First-principles data

| Crystal | Space group | System | Theory | Remark | Result |
|---|---|---|---|---|---|
| 4H-silicon carbide | P63mc | Ge–F defect pair (Ge_{Si}–F_{C}), 4H polytype, charge 0, spin 1/2, on the hexagonal site of Si and the quasi-cubic site of C, about C1 symmetry, nucleus: Si with 4 C at 1.89 to 1.90 Å, 2.66 Å from the atom with the most spin | r2SCAN on HSE06 geometries | the isotropic part lacks core polarization | isotropic ²⁹Si hyperfine parameter A_iso -15.1 MHz; ²⁹Si anisotropic hyperfine parameter b (with A∥ = a + 2b) -1.92 MHz |
| amorphous indium gallium zinc oxide with an atomic ratio of In:Ga:Zn = 2:3:1 | - | O atom (bonded to 2 In and 1 Ga; 3.70 Å from the defect) at an O vacancy with one H 2.5 Å away (charge -1; as H on metal; the missing O was bonded to 2 Ga and 1 Zn; the metals nearest to the vacant site are Ga at 1.4 Å, Zn at 1.6 Å, Ga at 2.9 Å, Ga at 3.4 Å and Zn at 3.4 Å) | r2SCAN | such values missed their lab check; a learned potential made the glass; metals trap two of the electrons, and in HSE06 such forms are almost never as stable as charge +1 | nuclear quadrupole coupling constant C_Q of ¹⁷O 5.17 MHz; quadrupole asymmetry parameter η 0.34 |